Crystal & Symmetry & System & Method & Remark & Result \\
\hline
bare Ru(0001) & - & N atom (in C8H24N4Ta; bonded to 2 C and Ta; N-C 1.44 Å, N-Ta 2.07 Å) of reacted Ta(NMe2)5 (split into C8H24N4Ta (on Ru) and C2H6N (on Ru)), coverage 0.99 per nm² & r2SCAN ΔSCF on r2SCAN+rVV10 geometries & not checked against measurements; other products may be lower; the hole is probably overscreened in this small cell; a charge-transfer final state, so the main line may lie higher & core-level N 1s binding-energy shift (relative to N bonded to 2 C and Ta in gaseous Ta(NMe2)5, a mean over 5 such atoms, after adding the adsorbate-free surface's work function) 0.13 eV; final-state (screening) part of the N 1s shift (relative to N bonded to 2 C and Ta in gaseous Ta(NMe2)5, a mean over 5 such atoms, after adding the adsorbate-free surface's work function) -1.62 eV \\
wurtzite aluminium nitride & P6₃mc & hydrogen in an interstitial position neighboring a zirconium atom occupying an aluminum lattice site, charge 0, atom: N with 4 Al at 1.91 to 1.95 Å and 1 Zr at 2.92 Å, 2.9 Å from the defect & PBEsol ΔSCF on r2SCAN geometries & such values missed their lab check & E_B(N 1s) − E_B(N 1s, perfect crystal) 0.33 eV \\
commensurately strained Al₀.₂₅Ga₀.₇₅N on (0001) GaN & - & N atom (bonded to 3 Ga at 1.86 to 2.02 Å and 1 Al at 1.91 Å; 3.2 Å from the defect's centre; 6.0 Å into the Al0.25Ga0.75N from the interface at the Ga face (0001) of GaN) at an N vacancy (charge +3; 6.1 Å into the Al0.25Ga0.75N from the interface at the Ga face (0001) of GaN) in a stack & HSE06 ΔSCF & atoms' shifts narrowly missed their lab check; one small model of the interface; the alloy is an ordered stand-in; includes this model's interface dipole & N 1s core-level shift relative to the mean binding energy inside defect-free GaN 1.23 eV \\
Ir(111) slab with a p(2×2) array of O adatoms in threefold fcc positions (¼ monolayer) & - & N atom (bonded to 2 C and Si; one of 2 alike) of intact adsorbed SiH2(NMe2)2, adsorbed at an areal density of 0.98/nm² & PBEsol ΔSCF on r2SCAN+rVV10 geometries & not checked against measurements; at best metastable, as a reacted form is lower & core-level N 1s binding-energy shift (relative to N bonded to 2 C and Si in gaseous SiH2(NMe2)2, after adding the adsorbate-free surface's work function) 0.17 eV \\
bare (101̄0)-oriented β-Si₃N₄ surface & - & N atom (in C6H6N; bonded to H and C, and to Si of the surface) of reacted aniline (split into C6H6N (on Si) and H (on N)), adsorbed at an areal density of 0.76/nm² & r2SCAN ΔSCF on r2SCAN+rVV10 geometries & not checked against measurements; other products may be lower & N 1s core-level shift with respect to N bound to 2 H and C in gaseous aniline -0.22 eV; initial-state part of the N 1s shift (relative to N bonded to 2 H and C in gaseous aniline) 1.44 eV; final-state (screening) part of the N 1s shift (relative to N bonded to 2 H and C in gaseous aniline) -1.66 eV \\
4H-carborundum & P6₃mc & oxygen atom occupying a carbon lattice site neighboring a nitrogen atom occupying a carbon lattice site, 4H polytype, charge -1, on the C site with 4 Si at 1.89 Å and the C site with 4 Si at 1.88 to 1.90 Å, atom: N with 3 Si at 1.74 to 1.79 Å, part of the defect & HSE06 ΔSCF on r2SCAN geometries & such values missed their lab check & N 1s XPS chemical shift vs. N on the C site (q = +1) -2.51 eV \\
fluorinated (1̄11) face of monoclinic-phase HfO₂ carrying 18.3 fluorine atoms per square nanometer & - & N atom (bonded to 3 C, and to Hf of the surface) of intact adsorbed NMe3, adsorbed at an areal density of 0.76/nm² & PBEsol ΔSCF on r2SCAN+rVV10 geometries & not checked against measurements; the surface is metastable, as it has a lower form; a bond of the surface opens & core-level N 1s binding-energy shift (relative to N bonded to 3 C in gaseous NMe3) 1.84 eV \\
clean Al(111) & - & N atom (bonded to 2 C and Si) of intact adsorbed SiMe2(NMe2)2, adsorbed at an areal density of 0.91/nm² & PBEsol ΔSCF on r2SCAN+rVV10 geometries & not checked against measurements; the hole is probably overscreened in this small cell; a charge-transfer final state, so the main line may lie higher & N 1s CLS (reference: N bonded to 2 C and Si in gaseous BDMADMS, adsorbate-free surface WF added) 0.58 eV \\
am-InGaZnO₄ with a surface OH concentration of 6.9 per nm² & - & N atom (in C3H10NOSn; bonded to 2 C and Sn, and to Ga of the surface) of the adsorbed product of the step O-SnMe(NMe2)2* + H2O → O-SnMe(NMe2)(OH)* + HNMe2 (earlier: SnMe(NMe2)3 binds at O-H and loses NMe2 as HNMe2), adsorbed at an areal density of 0.86/nm² & PBEsol ΔSCF on r2SCAN+rVV10 geometries & not checked against measurements; one small patch, and a learned potential made the glass; the surface is metastable, as it has a lower form; the product may have lower forms & core-level N 1s binding-energy shift (relative to N bonded to 2 C and Sn in gaseous SnMe(NMe2)3) 0.63 eV \\
clean Cu(111) & - & N atom (bonded to 2 C and Ti; N-C 1.45 to 1.46 Å, N-Ti 1.91 Å) of intact adsorbed Ti(NMe2)4, adsorbed at an areal density of 0.67/nm² & r2SCAN ΔSCF on r2SCAN+rVV10 geometries & not checked against measurements & N 1s binding energy shift with respect to N bound to 2 C and one Ti in gas-phase TDMAT (work function of the adsorbate-free surface added) 0.18 eV; initial-state part of the N 1s shift (relative to N bonded to 2 C and Ti in gaseous Ti(NMe2)4, after adding the adsorbate-free surface's work function) 2.31 eV; final-state (screening) part of the N 1s shift (relative to N bonded to 2 C and Ti in gaseous Ti(NMe2)4, after adding the adsorbate-free surface's work function) -2.13 eV \\
Si₄O₅N₂ on (001) silicon & - & N atom (bonded to 3 Si at 1.71 to 1.73 Å; 3.4 Å from the defect's centre; 1.9 Å into the amorphous Si4O5N2 from the interface) at an N dangling bond (backed by two Si) with added F (charge 0; 5.0 Å into the amorphous Si4O5N2 from the interface) in a stack & PBEsol ΔSCF on HSE06 geometries & atoms' shifts narrowly missed their lab check; one small model of the interface & N 1s core-level shift (CLS) referenced to the same atom in the defect-free cell 0.20 eV; initial-state term of ΔE_B(N 1s) relative to the same atom in the defect-free model 0.22 eV; final-state contribution to the N 1s core-level shift relative to the same atom without the defect -0.02 eV \\
Si3N4 on the polar faces of GaN & - & N atom (bonded to 1 Si at 1.94 Å and 3 Ga at 1.98 to 2.12 Å; 1.9 Å from the defect's centre; 0.6 Å into the GaN from the interface at the N face (000-1) of GaN) at a Si dangling bond (backed by three N) (charge +1; 0.6 Å into the amorphous Si3N4 from the interface at the N face (000-1) of GaN) in a stack & PBEsol ΔSCF on HSE06 geometries & atoms' shifts narrowly missed their lab check; one small model of the interface & N 1s core-level shift (CLS) referenced to the same atom in the defect-free cell 1.66 eV; initial-state term of ΔE_B(N 1s) relative to the same atom in the defect-free model 1.78 eV; final-state contribution to the N 1s core-level shift relative to the same atom without the defect -0.12 eV \\
hydroxylated α-Al₂O₃(0001) (5.1 terminal OH/nm², 5.1 bridging OH/nm²) & - & N atom (in C6H8N, which has no bond to the surface; bonded to 3 H and C; donating 3 H bonds to O) of reacted aniline (turned into C6H8N (with H from the slab, with no bond to the surface)), adsorbed at an areal density of 0.73/nm² & HSE06 ΔSCF on r2SCAN+rVV10 geometries & not checked against measurements; other products may be lower & N 1s core-level shift with respect to N bound to 2 H and C in gaseous aniline 1.71 eV \\
(0001) face of hexagonal-phase La₂O₃ after hydroxylation, with OH at an areal density of 10.0 nm⁻² & - & N atom (in C6H18N3Ta; bonded to 2 C and Ta; N-C 1.44 to 1.45 Å, N-Ta 2.04 Å) of the adsorbed product of the step O-H* + O-Ta(NMe2)4* → (O)2Ta(NMe2)3* + HNMe2 (earlier: Ta(NMe2)5 binds at O-H and loses NMe2 as HNMe2), adsorbed at an areal density of 0.83/nm² & r2SCAN ΔSCF on r2SCAN+rVV10 geometries & not checked against measurements; one of several forms of this termination; the surface is metastable, as it has a lower form; the product may have lower forms; a little less sure, as it converged slowly & N 1s binding energy shift with respect to N bonded to 2 C and Ta in gaseous pentakis(dimethylamido)tantalum, average of 5 such atoms -1.67 eV; final-state (screening) part of the N 1s shift relative to N bonded to 2 C and Ta in gaseous Ta(NMe2)5, a mean over 5 such atoms -0.78 eV \\
zinc-blende ZnS(110), with one H2S for each top Zn, a third of them split into SH and H & - & N atom (in C6H7N; bonded to 2 H and C, and to Zn of the surface; donating an H bond to S) of reacted aniline (bonded to the surface, from which H2S came loose), coverage 0.82 per nm² & HSE06 ΔSCF on r2SCAN+rVV10 geometries & not checked against measurements; the surface is metastable, as it has a lower form; other products may be lower & N 1s core-level shift with respect to N bound to 2 H and C in gaseous aniline -0.47 eV \\
SiO2 on the polar faces of GaN & - & N atom (bonded to 4 Ga at 1.89 to 2.01 Å; 2.8 Å from the defect's centre; 1.4 Å into the GaN from the interface at the Ga face (0001) of GaN) at an O vacancy with added F (charge 0; spin moment 1 μB; 1.0 Å into the amorphous SiO2 from the interface at the Ga face (0001) of GaN) in a stack & PBEsol ΔSCF on HSE06 geometries & atoms' shifts narrowly missed their lab check; one small model of the interface; the mean of any spin-split line & N 1s core-level shift (CLS) referenced to the same atom in the defect-free cell 0.19 eV \\